DFT results

When one impact of a neutral 15 eV Ar atom on bare Si(100)-p(2×2) surface with asymmetric dimers (incident along the normal, on a line that passes 1.79 Å from Si at the top and 0.84 Å from Si 1.4 Å below the top, slab at 0 K) is calculated with r²SCAN molecular dynamics (remark: not checked against measurements; one trajectory, not a mean), the number of the slab's bonds left broken (between the atoms that remain, after relaxing) is 0.00.